DFT results

## MnWO₄ in P2/c, No. 13
PBE0 results
calculated band gap: 4.29 eV

## NaI in Fm-3m, No. 225
vdW-DF2 results
longitudinal speed of sound: 2.86 km/s
transverse speed of sound: 1.62 km/s
Debye temperature: 162 K
experimental value: longitudinal speed of sound 2.72 km/s (298 K), transverse speed of sound 1.518 km/s (NaCl structure, polycrystal, derived from elastic constants and density, VRH average), Debye temperature 164 K (rocksalt, calorimetric, low-temperature limit)

## Ag₃PO₄ in P-43n, No. 218
vdW-DF-cx results
calculated least direct gap: 0.26 eV

## Nb2C in Pnma
revPBE results
formation energy: -0.50 eV per atom
experimental value: Nb2C (phase not stated): formation enthalpy -45.4 kcal/mol (298 K)

## Cs2AgBiBr6 in Fm-3m
optB88-vdW results
calculated band gap: 1.24 eV
experimental value: band gap 1.95 eV (double perovskite)

## SnF₄ in I4/mmm, No. 139
r2SCAN results
calculated least direct gap: 4.42 eV

## BeAlSiO4(OH) in P21/c
PBE0 results
calculated band gap: 8.28 eV

## SrHI₃O₉ in P2₁/c, No. 14
SCAN results
calculated band gap: 3.51 eV